Computed values

amorphous InGaZnO4 (cooled at 270 K/ps), Zn atom (bonded to 5 O; to 4 O without the defect; 2.39 Å from the defect) at interstitial H (charge +1; as a hydroxyl; nearest metals Zn at 2.3 Å, Zn at 2.4 Å, Ga at 2.5 Å, Ga at 2.8 Å and In at 3.2 Å) by LAK on r²SCAN geometries (remark: such values missed their lab check; a learned potential made the glass) => ⁶⁷Zn quadrupolar coupling constant C_Q -16.6 MHz